Calculated properties

* O-deficient monoclinic Hf0.5Zr0.5O2 (P21/c) with 1.56% of O sites vacant and uncompensated, clamped to the polar phase's (111) plane at 0% biaxial strain, in its own lowest orientation, one quasi-random Hf16Zr16O63 cell: r²SCAN+rVV10 (remark: the monoclinic phase is strongly distorted) (σxx + σyy)/2 with z along the plane normal, tensile positive 3.1 GPa